Formula & Symmetry & System & Theory & Remark & Result \\
\hline
CoPdB2 & Pmc21 & 1 + 1 superlattice & PET-OMat-S (machine-learned potential) & - & bulk modulus 226 GPa \\
intermetallic TaTiCo6 & I4mm, No. 107 & (1+1) SL & DFT (r2SCAN) & doubtful & density of states within about 0.4 eV of the Fermi level 0.799 states/eV per atom; spin polarisation near the Fermi level -67.93 %; largest spin moment on one atom 1.493 μB \\